We ran r2SCAN on r2SCAN+rVV10 geometries on 2H-phase MoS₂ (P63/mmc) with 4.17% Fe-for-Mo substitution (dopant concentration 7.7×10²⁰ cm⁻³) (3D bulk layered phase, charge-neutral ordered dopants, undoped r2SCAN+rVV10 cell, mm2 dopant site, no spin-orbit) (remark: not checked against measurements; another form is close in energy, and other methods may prefer it) and found that its computed average minority-spin in-gap impurity band energy relative to the VBM is 0.84 eV, its computed bottom of the dopant-induced minority-spin band in the bandgap, referenced to the top of the valence band is 0.49 eV, its computed top of the minority-spin in-gap impurity band relative to the VBM is 0.96 eV, its occupancy of the minority-spin in-gap impurity band is 0.0 %, its proportion of the impurity-induced minority-spin gap states residing on iron is 44 % and its fraction of the minority-spin in-gap impurity band localized on the nearest neighbors of Fe is 10 %. We ran harmonic transition-state theory on RPBE//rev-vdW-DF2 on the reaction NH* → H* + N* on Rh(211) precovered with 9.4 NH per nm² (1.07 nm² cell) and found that its decadic logarithm of the forward rate coefficient in s⁻¹ at 200 °C is 3.5, its decadic logarithm of the forward rate coefficient in s⁻¹ at 300 °C is 5.1 and its decadic logarithm of the forward rate coefficient in s⁻¹ at 400 °C is 6.3. We ran DFT-PBEsol on Mg_2 on Si(111):CH₃, one CH₃ per outermost Si atom (unreacted adsorbed state) (remark: the same calculation in r2SCAN+rVV10 missed its lab check) and found that its E_upright/heaped − E_flat is 0.06 eV. When an O atom (neighbours Ga at 1.82 Å (which has 4 O), Ga at 1.84 Å (5 O), Ga at 2.34 Å (4 O); 2.8 Å from the defect) at an O vacancy (charge 0; the missing O was bonded to 3 Ga; nearest metals Ga at 1.7 Å, Ga at 1.7 Å, Ga at 2.1 Å, Ga at 3.1 Å and Ga at 3.2 Å) in am-Ga₂O₃ is calculated with DFT (r2SCAN) (remark: not checked against measurements; a learned potential made the glass; with the core hole its sign may differ), the O 1s BE shift (initial state only) vs. mean O BE of the defect-free film is -0.52 eV and the initial-state O 1s core-level shift (CLS) from the same atom's binding energy in the pristine structure is -0.47 eV. When a C atom (in CH3; bonded to 3 H, and to Ir of the surface) of the adsorbed product of the step AlMe2(OiPr) → AlMe(OiPr)* + Me* on clean (111) surface of iridium (0.98 nm⁻² coverage) is calculated with r2SCAN ΔSCF on r2SCAN+rVV10 geometries (remark: not checked against measurements; the product may have lower forms), the C 1s core-level shift vs. C bonded to 3 H and Al in gaseous AlMe2(OiPr) (adsorbate-free surface work function added) is -1.32 eV, the initial-state part of the C 1s shift (relative to C bonded to 3 H and Al in gaseous AlMe2(OiPr), after adding the adsorbate-free surface's work function) is 1.71 eV and the final-state (screening) part of the C 1s shift (relative to C bonded to 3 H and Al in gaseous AlMe2(OiPr), after adding the adsorbate-free surface's work function) is -3.03 eV. We ran RPBE//r2SCAN+rVV10 on the reaction Sn* + 4 F* + Hdmae(g) → Sn vacancy + SnF3(dmae)(g) + HF(g) (dmae = 2-dimethylaminoethoxide) at a top Sn atom (originally bonded to 6 F) on SnF₄(001) slab (cell area 1.65 nm²) (remark: r2SCAN+rVV10 missed its lab check on which materials etch) and found that its overall reaction energy per removed atom is 1.10 eV. We ran DFT (r2SCAN) on a Si vacancy plus 4 H atoms near the interface of HfSiO₄ on an Si(001) substrate (3.1 Å beneath the top (001) surface of Si in contact with HfSiO₄, interface 1) (remark: one site in one model; includes a wider rearrangement of the stack; the defect moves or rebonds away from this site; not checked against measurements) and found that its E_bind(4 H) referenced to free atoms, positive for binding, q = 0 for both initial and final states is 10.83 eV, its binding energy relative to 4 free H atoms (positive if bound), Fermi level at the VBM of Si is 10.83 eV, its binding energy relative to 4 atomic H (positive if bound), Fermi level at the center of the Si bandgap is 10.83 eV and its binding energy relative to 4 free H atoms (positive if bound), Fermi level at the CBM of Si is 10.83 eV. We ran hybrid DFT (HSE06) on Sc on Al's site next to a vacancy of Al in wurtzite AlN [P63mc] (net spin 2 μB at charge +1 and 3 μB at charge 0, in a metastable form at charge 0) (remark: the spin is unsure; may be a broken-symmetry spin state; the pair isn't bound at some charges; such values missed their lab check) and found that its relaxation energy in charge state +1, from the equilibrium geometry of charge state 0 is 0.51 eV, its Huang–Rhys factor in charge state +1, starting from the geometry of charge state 0 is 9.4, its effective mode energy in charge state +1, one-dimensional +1/0 configuration coordinate is 40 meV, its relaxation energy in charge state 0, from the equilibrium geometry of charge state +1 is 0.46 eV, its Huang–Rhys factor in charge state 0, starting from the geometry of charge state +1 is 8.6 and its effective mode energy in charge state 0, one-dimensional +1/0 configuration coordinate is 38 meV. We ran harmonic transition-state theory on optB88-vdW//rev-vdW-DF2 on the reaction Al(CH3CH(CH2)CH3)3I* + Cu* → Al(CH3CH(CH2)CH3)2I* + Cu(CH3CH(CH2)CH3)* on Al/Cu-terminated η2-CuAl(001) (axes b < c < a) (remark: the same calculation in rev-vdW-DF2 missed its lab check on barriers; DFT didn't follow the whole path) and found that its 200 °C forward rate constant per site at unit coverages, log10(k/s⁻¹) is 8.1, its 300 °C forward rate constant per site at unit coverages, log10(k/s⁻¹) is 8.9, its 400 °C forward rate constant per site at unit coverages, log10(k/s⁻¹) is 9.4 and its log10 k_b (s⁻¹ per site, unit coverages) at 300 °C is 2.2. We ran hybrid DFT (HSE06) on a defect pair of a carbon-on-arsenic substitution and an arsenic-site vacancy in cubic gallium(III) arsenide (net magnetization 0 μB (q = 0), 1 μB (q = -1), metastable geometry for q = 0) (remark: one charge is never the lowest (negative U)) and found that its mass-weighted atomic displacement between the relaxed 0 and -1 charge states is 5.35 amu^½ Å and its maximum displacement of any atom between the q = 0 and q = -1 geometries is 0.59 Å. When an N atom (in C8H23N2Si; bonded to 2 C and Si, and to Ga of the surface) of reacted SiH2(NEt2)2 (turned into C8H23N2Si (with H from the slab, on Ga and O)) on amorphous InGaZnO₄ surface at a coverage of 6.9 OH per nm² (0.43 nm⁻² coverage) is calculated with HSE06 ΔSCF on r2SCAN+rVV10 geometries (remark: not checked against measurements; one small patch, and a learned potential made the glass; the surface is metastable, as it has a lower form; other products may be lower), the ΔE_B(N 1s) vs. N bonded to 2 C and Si in gas-phase SiH2(NEt2)2 is 0.22 eV. We ran DFT (r2SCAN) on titanium aluminide [P4/mmm] (L1₀, in-plane biaxial tension on (110) with ε_xx = ε_yy and σ_zz = 0, z normal to the plane) and found that its d(Ti–Ti) of the most stretched bond at a biaxial strain of 0% is 2.811 Å, its d(Ti–Ti) of the most stretched bond at a biaxial strain of 0.8% is 2.833 Å, its d(Ti–Ti) of the most stretched bond at a biaxial strain of 2% is 2.867 Å and its d(Ti–Ti) of the most stretched bond at a biaxial strain of 4% is 2.923 Å.